Simulation summary

α-cristobalite SiO2(101) with 4.9 single silanols per nm², C atom (in C9H23HfN3; bonded to 2 H, N and C; one of 2 alike) of the adsorbed product of the step O-Hf(NEtMe)3* + H → O-Hf(NEtMe)2(NMeCHMe)* + H2 (earlier: Hf(NEtMe)4 binds at O-H and loses NEtMe as HNEtMe), coverage 0.61 per nm² / r2SCAN+rVV10 (remark: the product may have lower forms) / carbon–hydrogen bond length: 1.10 angstrom / carbon–nitrogen bond length: 1.46 angstrom / internuclear distance of the carbon-carbon bond: 1.52 angstrom / height h above the top non-H atom of the adsorbate-free slab: 1.9 angstrom